Calculated properties

## (101) Na14Tl surface in P42/mnm, tetragonal
r2SCAN meta-GGA results
surface energy γ: 0.24 J m-2

## Mg7Be8Sn16GeP32 in P-4, tetragonal
r2SCANh results
magnetic moment: 0.00 Bohr magnetons per atom

## (101) Hf2Ni3Si4 surface in Cmce, orthorhombic, no spin
r2SCAN meta-GGA results
vacuum work function: 4.45 eV

## (01-11) TaWCN surface in P3m1, trigonal
r2SCAN meta-GGA results
surface energy γ: 3.39 J m-2

## HfCoAs in F-43m, (110) surface
r2SCAN meta-GGA results
remark: on (110), next to Co and Hf
activation barrier Ea for dissociative adsorption of N2(g) calculated with the r2SCAN functional: 0.76 eV
r2SCAN E_act for N2_ads dissociation: 2.30 eV
r2SCAN transition-state energy for N2 dissociation: 0.76 eV

## WMoB2 in I41md, (001) surface
DFT-LDA results
surface energy γ: 3.28 J m-2

## (10-11) SrTa2O6 surface in P-31m, trigonal, against: SiC
r2SCAN meta-GGA results
remark: about 2.2 eV less on a face of like energy
semilocal IP: 7.57 eV
electron affinity χ from a semilocal functional: 2.59 eV

## (110) AgCdBeAlS4 surface in Pc, monoclinic
r2SCAN+rVV10 results
surface energy γ: 0.60 J m-2

## (013) PtGa surface in Pnma, orthorhombic
r2SCAN meta-GGA results
surface energy γ: 1.28 J m-2

## (001) Mo3N5 surface in Cmcm, orthorhombic
r2SCAN+rVV10 results
vacuum work function: 4.66 eV

## Ir5Pd2 in R-3m, (0001) surface
r2SCAN meta-GGA results
remark: on (0001), next to Pd
r2SCAN E_act for H2_ads dissociation: 0.10 eV
r2SCAN transition-state energy for H2 dissociation: -0.18 eV
DFT-r2SCAN energy of side-by-side H2 dissociation products: -0.84 eV

## Li3Mg13Al13As4Se8S20 in P-42m, tetragonal
HSE06 hybrid DFT results
computed minimum direct band gap: 3.66 eV
computed band gap in the presence of spin-orbit coupling: 3.60 eV

## (011) Li12Al13O26 surface in P1, triclinic
r2SCAN meta-GGA results
remark: may be polar
surface energy γ: 1.25 J m-2

## Pt3GeBi5 in P31m, trigonal
r2SCAN+rVV10 results
incompressibility: 64 GPa

## Cs3CuWSeS4 in P21/m, monoclinic
r2SCAN+rVV10 results
atomic volume: 34.6 Å3/atom

## Ge15As8Te3Br in Pm-3n, cubic
r2SCAN+rVV10 results
density ρ: 5.94 g/cm³
cohesive energy of the solid: 3.51 eV/atom
DOS at the Fermi level: 0.287 per eV per atom